DFT results

[r²SCAN] amorphous InGaZnO4, O atom (bonded to 1 In, 1 Ga and 2 Zn; 3.26 Å from the defect) at an O vacancy holding one H (charge +1; as H on metal; the missing O was bonded to 2 In, 1 Ga and 1 Zn; nearest metals Ga at 2.0 Å, In at 2.3 Å, Zn at 2.3 Å, In at 2.4 Å and Zn at 3.3 Å) (remark: such values missed their lab check; a learned potential made the glass): C_Q(¹⁷O) = -2.40 MHz, electric field gradient asymmetry parameter = 0.47